DFT results

At the DFT-r2SCAN level, an O atom (bonded to 1 In, 2 Ga and 1 Zn; 2.72 Å from the defect) at an O vacancy (charge 0; the missing O was bonded to 2 Ga and 1 Zn; nearest metals Ga at 1.6 Å, Ga at 1.6 Å, Zn at 2.0 Å, Zn at 3.8 Å and In at 3.8 Å) in InGaZnO4 (amorphous) (remark: not checked against measurements; a learned potential made the glass; with the core hole its sign may differ) shows an O 1s binding energy shift in the initial-state approximation, relative to the O mean in the pristine film of 0.43 eV and an initial-state O 1s core-level binding energy shift relative to the same atom in the defect-free structure of 0.10 eV.